| crystal | space group | case | method | remark | ⁹¹Zr quadrupole coupling constant C_Q [MHz] | spin-up minus spin-down electron count in the atom's Voronoi cell [electrons] |
|---|---|---|---|---|---|---|
| m-ZrO2 | - | Y_Zr-N_O associate, charge +1, spin 1/2, on the O site with 3 Zr at a mean 2.09 Å, about C1 symmetry, nucleus: Zr with 6 O at 2.07 to 2.28 Å and 1 N at 2.28 Å, 2.28 Å from the atom with the most spin | DD-PBE0 on HSE06 geometries | - | 29.0 | -0.006 |
| ordered Hf0.5Zr0.5O2 | Pc, monoclinic | Sc_Hf-Al_Zr associate, polar orthorhombic phase, Hf and Zr in alternate (001) planes, charge -1, spin 1/2, about C1 symmetry, nucleus: Zr with 7 O at 2.03 to 2.31 Å, 4.72 Å from the atom with the most spin | r²SCAN on HSE06 geometries | this charge is never the stable one | 23.5 | 0.001 |